Compound & Space group & System & experiment & Theory & Remark & Calculated smallest direct gap [eV] \\
\hline
ordered Hf$_{0.5}$Zr$_{0.5}$O$_{2}$ & P-4m2 & at 12 gigapascals & - & RPBE & - & 4.526 \\
A-type Lu$_{2}$O$_{3}$ & P-3m1 & uniaxial ε_[0001] = +1.6%, ε$_{⊥}$ = 0 & unstrained Lu2O3 (Ia-3): band gap 5.5 eV & DFT (PBE) & - & 3.969 \\
ordered InTe$_{0.5}$Se$_{0.5}$ & R3m & (0001)-plane biaxial strain: -4.5%, cell clamped out of plane & - & PBE0@PBE & - & 1.801 \\
InSc$_{2}$AlN$_{4}$ & P-4m2 & - & - & HSEsol & - & 2.819 \\
NaLiClBr & R3m & -2.25% axial strain in the [0001] direction & - & MS2 & - & 5.363 \\
W4SeS7 & R3m & - & - & HSE06@PBE & - & 2.068 \\
YScAl2N4 & Pmm2 & -4.5% uniaxial strain along [100] & - & GW (G0W0@PBE) & - & 1.805 \\
10H-ZnS & P63mc & - & ZnS (zincblende, F-43m): band gap 3.68 eV (300 K) & HSE06@PBE & - & 3.176 \\
Na$_{2}$H$_{2}$OTe & Pm & -3% axial strain in the [010] direction & - & HSE06@PBE & - & 2.358 \\
KSrCl3 & P4/mbm & - & - & PBE+D3+SOC & - & 4.757 \\
C & Fd-3m & -0.75% (111) biaxial strain & unstrained C (diamond, Fd-3m): smallest direct gap 7.3 eV (Γ25'v to Γ15c) & HSE06 hybrid DFT & - & 6.836 \\
tetragonal BaC$_{2}$ & I4/mmm & - & - & GW (G0W0@PBE) & - & 4.177 \\
zincblende Si$_{0.5}$Sn$_{0.5}$ & - & - & - & GW (G0W0@PBE) & - & 0.956 \\
WMoSe3Te & P3m1 & at 4.5 GPa & - & PBE+D3(BJ) & - & 1.275 \\
Ga$_{4}$Te$_{2}$SeS & P3m1 & -1.2% (0001) biaxial strain & - & PBEsol0 & - & 1.639 \\
ordered Cd$_{0.75}$Zn$_{0.25}$S & Cmmm & - & - & DFT (PBEsol) & doubtful: the gap is so narrow that the bands may be crossed or inverted & 0.157 \\